First-principles data

compound; space group; system; functional; remark; result
Ga₃N₂As; #156; +2% biaxial strain in the (10-10) plane; HSE; -; "density of states within about 0.4 eV of the Fermi level 0.069 states/eV per atom; mean in-plane stress, positive in tension 5.003 GPa"
HgZn3S3Te; R3m; +0.8% uniaxial strain along [1-100]; r²SCAN; -; volume 23.1 Å³/atom
SrGe4O9; C2; -; r²SCAN; -; "lowest optical phonon at the zone centre (negative if imaginary) 65.17 cm⁻¹; mean electronic relative permittivity 3.251; long-wavelength refractive index (mean over directions) 1.803"
Si₃C₂; #8; +0.8% biaxial strain in the (001) plane; r2SCAN+D4; -; density of states within about 0.2 eV of the Fermi level 0.136 states/eV per atom
Ti2Mo; C2/m; -; EAM (force field); doubtful; volume 16.8 Å³/atom
NaInS2; P3m1; -; GGA-PBEsol; -; static permittivity 12.1
CsRbCa₂As₂; #99; -; r2SCAN+SOC; -; energy of formation -1.06 eV/atom
RuCu₇; #225; -; GGA-PBEsol; -; phonon-limited resistivity at 300 K 15.7 μΩ cm